Simulation summary

We ran DD-PBE0 on HSE06 geometries on a vacancy on the aluminum sublattice (V_Al) in θ-Al2O3 (charge +2, spin 3/2, on the Al site with 4 O at a mean 1.77 Å, about C1 symmetry, nucleus: Al with 6 O at 1.78 to 2.10 Å, part of the defect, 3.49 Å from the atom with the most spin) (remark: a lower, rearranged state exists; the state is in doubt; the ground state is unsure; the isotropic part lacks core polarization) and found that its ²⁷Al isotropic hyperfine coupling constant is -12.0 MHz and its ²⁷Al anisotropic hyperfine constant b (A∥ = a + 2b) is 0.51 MHz.